crystal; symmetry; theory; volume [A^3/atom]
Ti6Ga2O; Fm-3m; DFT-PBEsol; 14.4